Simulation summary

At the LAK on r2SCAN geometries level, Zn$_{2}$SnO$_{4}$ (P$_{4122}$):Hf_Zn 12.5%, 3.1×10²¹ cm⁻³ (neutral dopants periodically arranged on sites of symmetry 1 with 6-fold oxygen coordination, undoped lattice constants from r2SCAN, SOC omitted) (remark: not checked against measurements; another form is close in energy, and other methods may prefer it) shows a calculated mean energy of the second-lowest impurity band in the gap relative to the VBM of 2.54 eV, a calculated E − E$_{V}$ at the bottom of the second-lowest in-gap impurity band of 1.61 eV, a calculated top of the next-to-lowest impurity band within the gap, referenced to the VBM of 2.93 eV, a filling of the second-lowest dopant-induced band in the gap of 100 %, a Hf character of the second-lowest impurity band in the band gap of 2 % and a Hf-neighbor share of the second-lowest in-gap impurity band of 39 %.